Calculated properties

compound; case; functional; remark; result
O vacancy with added H near the interface of amorphous HfO2 on monolayer MoS2; 1.1 angstroms inside the HfO2 (amorphous) from interface 1; HSE06+D3(BJ); "one site in one model; its depth differs with its charge"; "net spin moment (charge state -3) 0.00 μB; length of the H atom's shortest bond, to Mo (charge state -3) 1.890 Å; intrinsic atomic orbital (IAO) charge of the H atom (charge state -3) -0.15 e"
near-interface O vacancy in a-SiO2/β-Ga2O3(010); a-SiO2 side, 4.3 Å from interface 1, site with 2 Si nearest neighbors; hybrid DFT (HSE06); one site in one model; "net spin moment (charge state +2) 0.00 μB; shortest distance across the vacancy, Si-Si (charge state +2) 4.77 Å"
Si vacancy close to the SiO2/strained Si0.5Ge0.5(001) interface (in-plane lattice constant of Si); at a depth of 0.6 Å in amorphous SiO2 from interface 1, with 1 Ge, 2 O and 1 Si nearest neighbors; hybrid DFT (HSE06); "one site in one model; its rebonding leaves an atom further out short of a bond"; "net spin moment (charge state -2) 0.00 μB; shortest distance across the vacancy, Si-Ge (charge state -2) 2.48 Å"
interstitial C near the interface between nitrided SiO2 and the polar faces of 4H-SiC; 1.8 Å into the amorphous SiO2 from interface 1, the Si face, (0001), of 4H-SiC against nitrided SiO2, bonded to 1 C + 1 H at charge +2, bonded to 1 C + 2 Si at charge -2; hybrid DFT (HSE06); "one site in one model; its rebonding leaves an atom further out short of a bond; the defect moves or rebonds away from this site"; "net spin moment (charge state +2) 0.00 μB; length of the C atom's shortest bond, to H (charge state +2) 1.065 Å; intrinsic atomic orbital (IAO) charge of the C atom (charge state +2) -0.12 e"
V_Ga near the interface of Si3N4 on polar Al0.25Ga0.75N surfaces; interface 1 (Si3N4 against metal-polar (0001) Al0.25Ga0.75N), 3.2 Å into Al0.25Ga0.75N, bonded to 4 N; hybrid DFT (HSE06); "one site in one model; the defect moves or rebonds away from this site"; "net spin moment (charge state +4) 1 μB; shortest distance across the vacancy, N-N (charge state +4) 1.25 Å; largest Hirshfeld spin of one atom, on N (charge state +4) 0.75 μB"
near-interface S vacancy complexed with 2 H atoms at a-HfO2/monolayer WS2; d = 1.5 Å from interface 1 into ML WS2; HSE06+D3(BJ); "one site in one model; the passivant doesn't stay bonded at the defect; its depth differs with its charge"; "net spin moment (charge state +1) 1 μB; largest Hirshfeld spin of one atom, on W (charge state +1) 0.49 μB"
H_i close to the Ge(110)–GeO2 boundary; bonded to 2 Ge (charge +1) or 1 Ge (charge -1), 2.4 Å into Ge from interface 2; hybrid DFT (HSE06); one site in one model; "net spin moment (charge state +1) 0.00 μB; length of the H atom's shortest bond, to Ge (charge state +1) 1.667 Å; intrinsic atomic orbital (IAO) charge of the H atom (charge state +1) -0.10 e"
interstitial O near the interface in model 2 of a-SiO2 on a-InGaZnO4; on the a-SiO2 side, 1.9 Å from interface 2, bonds: 1 O at charge +1, 1 In and 1 Si at charge -2; hybrid DFT (HSE06); "one site in one model; the defect moves or rebonds away from this site"; "net spin moment (charge state -1) 1 μB; length of the O atom's shortest bond, to Si (charge state -1) 1.591 Å; intrinsic atomic orbital (IAO) charge of the O atom (charge state -1) -0.94 e; largest Hirshfeld spin of one atom, on O (charge state -1) 0.82 μB"
As dangling bond backed by one each of As, Ga and In, with an O atom added, near the interface of Al2O3 on As-terminated In0.5Ga0.5As(001); at a depth of 0.9 Å in In0.5Ga0.5As, measured from interface 1 between its upper As-terminated (001) face and Al2O3; hybrid DFT (HSE06); "one site in one model; the passivant also bonds to other atoms"; "net spin moment (charge state 0) 1 μB; length of the O atom's shortest bond, to As (charge state 0) 1.748 Å; intrinsic atomic orbital (IAO) charge of the O atom (charge state 0) -0.79 e; largest Hirshfeld spin of one atom, on As (charge state 0) 0.53 μB"
N-on-O substitutional defect near the amorphous HfO2/amorphous In3GaZn2O8 heterointerface; at a depth of 6.4 Å in amorphous In3GaZn2O8 from interface 1, with 1 Ga, 2 In and 1 Zn nearest neighbors; hybrid DFT (HSE06); "one site in one model; its depth differs with its charge"; "net spin moment (charge state +4) 1 μB; length of the N atom's shortest bond, to O (charge state +4) 1.304 Å; intrinsic atomic orbital (IAO) charge of the N atom (charge state +4) 0.03 e; largest Hirshfeld spin of one atom, on N (charge state +4) 0.56 μB"
In dangling bond (backed by two P and one O) with Si in place of the In near the interface of Al2O3 on In-terminated InP(001); in InP, 0.3 Å from the lower cation-terminated InP(001)/Al2O3 interface (no. 2); hybrid DFT (HSE06); "one site in one model; the defect moves or rebonds away from this site"; "net spin moment (charge state +2) 0.00 μB; length of the Si atom's shortest bond, to O (charge state +2) 1.634 Å; intrinsic atomic orbital (IAO) charge of the Si atom (charge state +2) 1.17 e"
In dangling bond (backed by two As and two O) with Si in place of the In near the interface of Al2O3 on In-terminated InAs(001); distance into InAs from interface 1: 1.0 Å (upper cation-terminated (001) face of InAs, Al2O3 overlayer); hybrid DFT (HSE06); one site in one model; "net spin moment (charge state +1) 1 μB; length of the Si atom's shortest bond, to O (charge state +1) 1.718 Å; intrinsic atomic orbital (IAO) charge of the Si atom (charge state +1) 0.90 e; largest Hirshfeld spin of one atom, on Si (charge state +1) 0.30 μB"
substitutional Ga on the Si site near the interface of SiO2 on the polar faces of GaN; 5.7 Å deep in a-SiO2 on N-face GaN (000-1), interface 2, 4 O neighbours; hybrid DFT (HSE06); one site in one model; "net spin moment (charge state -1) 0.00 μB; length of the Ga atom's shortest bond, to O (charge state -1) 1.805 Å; intrinsic atomic orbital (IAO) charge of the Ga atom (charge state -1) 1.23 e"
near-interface V_Ga at Al2O3/Ga-terminated GaAs(001); interface 1 (Al2O3 on the upper cation-terminated (001) face of GaAs), 0.1 Å into GaAs, bonded to 2 As + 3 O; hybrid DFT (HSE06); one site in one model; "net spin moment (charge state -2) 1 μB; shortest distance across the vacancy, O-O (charge state -2) 2.97 Å; largest Hirshfeld spin of one atom, on As (charge state -2) 0.32 μB"
substitutional C on an O site with added H near the amorphous Al2O3/amorphous In3GaZn2O8 interface; 5.3 angstroms inside the In3GaZn2O8 (amorphous) from interface 1; hybrid DFT (HSE06); "one site in one model; the passivant doesn't stay bonded at the defect; its depth differs with its charge"; net spin moment (charge state +7) 0.00 μB